Cl2GaHf2InN2 (P-3, trigonal)
functional: r2SCAN+rVV10
ΔEf: -1.60 eV per atom